We ran hybrid DFT (HSE06) on a cubic GaP (100)/cubic AlP (100) stack, fit 2 (remark: this method missed its lab check) and found that its band offset CBM(GaP) − CBM(AlP) is 0.55 eV.